{"formula": "CoNiGe", "sg": "P3m1, No. 156", "xc": "PBE", "density of electronic states g(E) within roughly 0.2 eV on either side of the Fermi level [states/eV per atom]": 0.765, "spin polarization around the Fermi energy [%]": -16.09, "highest spin moment of any atom [Bohr magnetons]": 0.557, "Drude plasma energy ħω_p averaged over directions [eV]": 3.919, "bare in-plane plasma frequency ωp,ab [eV]": 4.380, "ωp ∥ c [eV]": 2.776}
{"formula": "HfZrTiN3", "sg": "I4mm", "case": "+2.25% biaxial strain in the (100) plane, other dimensions held", "xc": "PBEsol", "density of electronic states g(E) within roughly 0.2 eV on either side of the Fermi level [states/eV per atom]": 0.362, "elastic strain energy [meV atom⁻¹]": 20.55, "average in-plane stress (σxx + σyy)/2 (tensile > 0) [GPa]": 12.93}
{"formula": "FeCdGa₄Bi₄", "sg": "C222, No. 21", "case": "pressurized to 4.5 GPa", "xc": "PBEsol", "density of electronic states g(E) within roughly 0.2 eV on either side of the Fermi level [states/eV per atom]": 0.553}
{"formula": "NbW2Si6", "sg": "C222", "case": "+3% uniaxial strain along [100]", "xc": "PW91", "density of electronic states g(E) within roughly 0.2 eV on either side of the Fermi level [states/eV per atom]": 0.252}
{"formula": "EuGa₄", "sg": "I4/mmm, No. 139", "xc": "PBE", "remark": "doubtful", "density of electronic states g(E) within roughly 0.2 eV on either side of the Fermi level [states/eV per atom]": 0.395, "spin polarization around the Fermi energy [%]": 44.82}
{"formula": "CoAuRuAl", "sg": "Pmmm", "case": "at 9 GPa", "xc": "PBE", "density of electronic states g(E) within roughly 0.2 eV on either side of the Fermi level [states/eV per atom]": 1.016, "average band velocity magnitude at EF [10⁵ m/s]": 2.433, "spin polarization around the Fermi energy [%]": -51.80, "highest spin moment of any atom [Bohr magnetons]": 1.594}
{"formula": "L12 Cu3Au", "sg": "Pm-3m", "xc": "LDA", "density of electronic states g(E) within roughly 0.2 eV on either side of the Fermi level [states/eV per atom]": 0.247}
{"formula": "SnGe", "sg": "Fmmm", "case": "+1.5% shear strain between [010] and [100]", "xc": "PW91", "density of electronic states g(E) within roughly 0.2 eV on either side of the Fermi level [states/eV per atom]": 0.405}
{"formula": "C15 TaV₂", "case": "uniaxial strain ∥ [001]: +1.5%", "xc": "PBE", "remark": "doubtful: the average over energy may be far from the value at the Fermi level itself, and can even change the other way", "density of electronic states g(E) within roughly 0.2 eV on either side of the Fermi level [states/eV per atom]": 1.353}
{"formula": "Ta₂NbWC₄", "sg": "P6̄m2, No. 187", "case": "-1% (0001) biaxial strain", "xc": "PBEsol", "density of electronic states g(E) within roughly 0.2 eV on either side of the Fermi level [states/eV per atom]": 0.631, "elastic strain energy [meV atom⁻¹]": 5.099, "average in-plane stress (σxx + σyy)/2 (tensile > 0) [GPa]": -7.300}
{"formula": "full-Heusler Co₂FeAl", "case": "uniaxial strain ∥ [001]: +1%", "xc": "WC", "remark": "doubtful", "density of electronic states g(E) within roughly 0.2 eV on either side of the Fermi level [states/eV per atom]": 0.266, "spin polarization around the Fermi energy [%]": 65.31}
{"formula": "Pd4Se", "sg": "P-421c", "case": "+1% uniaxial strain along [001]", "xc": "PBE", "density of electronic states g(E) within roughly 0.2 eV on either side of the Fermi level [states/eV per atom]": 0.492, "elastic strain energy [meV atom⁻¹]": 0.345, "uniaxial stress (+ tensile, − compressive) [GPa]": 0.679}
{"formula": "rock-salt scandium nitride", "sg": "Fm3̄m, No. 225", "case": "constrained to the HfN lattice", "xc": "TPSS", "density of electronic states g(E) within roughly 0.2 eV on either side of the Fermi level [states/eV per atom]": 0.019}
{"formula": "titanium (Ti)", "sg": "Fm3̄m, No. 225", "xc": "PBEsol", "density of electronic states g(E) within roughly 0.2 eV on either side of the Fermi level [states/eV per atom]": 1.647, "average band velocity magnitude at EF [10⁵ m/s]": 3.569, "polycrystalline shear modulus in the Voigt-Reuss-Hill approximation [GPa]": 37.33, "E_Hill [GPa]": 101.0, "stiffness matrix element C11 [GPa]": 138.9, "stiffness matrix element C12 [GPa]": 101.4, "experiment": "Ti (P63/mmc): shear modulus 44.8 GPa (99.0% Ti); Ti (alpha, P63/mmc): Young's modulus 105 GPa (polycrystal)"}
{"formula": "copper(II) sulfide (CuS)", "sg": "P4₂/mmc, No. 131", "case": "pressurized to 10 GPa", "xc": "LDA", "density of electronic states g(E) within roughly 0.2 eV on either side of the Fermi level [states/eV per atom]": 0.337, "average band velocity magnitude at EF [10⁵ m/s]": 7.063}
{"formula": "In₂SSeTe", "sg": "R3m, No. 160", "case": "constrained to the Sb₂SSeTe lattice", "xc": "PBE+D3(BJ)", "density of electronic states g(E) within roughly 0.2 eV on either side of the Fermi level [states/eV per atom]": 0.209}
{"formula": "chromium(II) sulfide (CrS)", "sg": "P6₃/mmc, No. 194", "xc": "LDA", "remark": "not the ground state", "density of electronic states g(E) within roughly 0.2 eV on either side of the Fermi level [states/eV per atom]": 0.928, "average band velocity magnitude at EF [10⁵ m/s]": 2.887, "spin polarization around the Fermi energy [%]": 3.15, "highest spin moment of any atom [Bohr magnetons]": 1.896, "experiment": "CrS (C2/c): ordered moment 3.4 μB (for Cr, 77 K)"}
{"formula": "InNbP2I2", "sg": "P2/m", "xc": "LDA", "density of electronic states g(E) within roughly 0.2 eV on either side of the Fermi level [states/eV per atom]": 0.557}
{"formula": "ordered NiGe₀.₅Si₀.₅", "sg": "Pmm2, No. 25", "case": "+2% (001) biaxial strain", "xc": "WC", "density of electronic states g(E) within roughly 0.2 eV on either side of the Fermi level [states/eV per atom]": 0.312, "average band velocity magnitude at EF [10⁵ m/s]": 5.714}
{"formula": "TiIn₃O₆", "sg": "R3, No. 146", "case": "uniaxial strain ∥ [112̄0]: +2.4%", "xc": "PBEsol", "density of electronic states g(E) within roughly 0.2 eV on either side of the Fermi level [states/eV per atom]": 0.318, "spin polarization around the Fermi energy [%]": 34.18, "highest spin moment of any atom [Bohr magnetons]": 0.213, "elastic strain energy [meV atom⁻¹]": 3.665, "uniaxial stress (+ tensile, − compressive) [GPa]": 4.026}
{"formula": "Hf₂Ag", "sg": "I4/mmm, No. 139", "case": "+1.5% (001) biaxial strain", "xc": "PBEsol", "density of electronic states g(E) within roughly 0.2 eV on either side of the Fermi level [states/eV per atom]": 0.413, "average band velocity magnitude at EF [10⁵ m/s]": 4.494, "elastic strain energy [meV atom⁻¹]": 3.706, "average in-plane stress (σxx + σyy)/2 (tensile > 0) [GPa]": 1.889}
{"formula": "alpha-calcium digermanide", "case": "+3% (0001) biaxial strain", "xc": "PBEsol", "density of electronic states g(E) within roughly 0.2 eV on either side of the Fermi level [states/eV per atom]": 0.139, "elastic strain energy [meV atom⁻¹]": 14.35, "average in-plane stress (σxx + σyy)/2 (tensile > 0) [GPa]": 3.272}
{"formula": "Cd₂CuO₃", "sg": "Immm, No. 71", "xc": "PBE", "density of electronic states g(E) within roughly 0.2 eV on either side of the Fermi level [states/eV per atom]": 0.146}
{"formula": "CoFe", "sg": "R3̄m, No. 166", "xc": "r2SCAN", "density of electronic states g(E) within roughly 0.2 eV on either side of the Fermi level [states/eV per atom]": 0.762, "average band velocity magnitude at EF [10⁵ m/s]": 3.570, "spin polarization around the Fermi energy [%]": -67.05, "highest spin moment of any atom [Bohr magnetons]": 2.769, "experiment": "Fe0.5Co0.5 (alloy): ordered moment 2.9 μB (for Fe, neutron diffraction)"}
{"formula": "ordered Hf₀.₂₅Ti₀.₇₅Si₀.₅Ge₀.₅", "sg": "Pm, No. 6", "xc": "r2SCAN", "density of electronic states g(E) within roughly 0.2 eV on either side of the Fermi level [states/eV per atom]": 0.263}
{"formula": "FeRhNi₂", "sg": "Pmm2, No. 25", "xc": "LDA", "density of electronic states g(E) within roughly 0.2 eV on either side of the Fermi level [states/eV per atom]": 1.075, "spin polarization around the Fermi energy [%]": -5.77, "highest spin moment of any atom [Bohr magnetons]": 2.817}
{"formula": "Ta₃Ga", "sg": "Cmmm, No. 65", "xc": "WC", "density of electronic states g(E) within roughly 0.2 eV on either side of the Fermi level [states/eV per atom]": 0.857, "average band velocity magnitude at EF [10⁵ m/s]": 4.340}
{"formula": "NaHg3", "sg": "Pm-3m", "xc": "r2SCAN", "density of electronic states g(E) within roughly 0.2 eV on either side of the Fermi level [states/eV per atom]": 0.288, "average band velocity magnitude at EF [10⁵ m/s]": 9.667}
{"formula": "Sn2Si3Ge5", "sg": "R3m", "case": "-4.5% uniaxial strain along [1-100], other dimensions held", "xc": "RPBE", "density of electronic states g(E) within roughly 0.2 eV on either side of the Fermi level [states/eV per atom]": 0.074}
{"formula": "ordered Hf₀.₅Zr₀.₅", "sg": "P6̄m2, No. 187", "case": "-1.5% (0001) biaxial strain", "xc": "r2SCAN", "density of electronic states g(E) within roughly 0.2 eV on either side of the Fermi level [states/eV per atom]": 0.760, "average in-plane stress (σxx + σyy)/2 (tensile > 0) [GPa]": -3.041}
{"formula": "TiMoSe₄", "case": "free-standing 2D crystal", "xc": "PBE", "density of electronic states g(E) within roughly 0.2 eV on either side of the Fermi level [states/eV per atom]": 0.554}
{"formula": "Al₂Cu", "sg": "P3̄m1, No. 164", "case": "+4.5% (112̄0) biaxial strain, out-of-plane dimension fixed", "xc": "WC", "density of electronic states g(E) within roughly 0.2 eV on either side of the Fermi level [states/eV per atom]": 0.264, "average band velocity magnitude at EF [10⁵ m/s]": 10.31}